Calculated properties

r2SCAN+rVV10//rev-vdW-DF2 gives the reaction CHC* → C2* + H* on Ru(10-11) (remark: not checked against measurements) a reaction energy with each species adsorbed separately of 0.31 eV.
optB88-vdW//rev-vdW-DF2 gives the elementary step CCHCHCHCC* + * → CCCHCHCC* + H* on Mo(111) (remark: not checked against measurements) a reaction energy with each species adsorbed separately of -0.40 eV.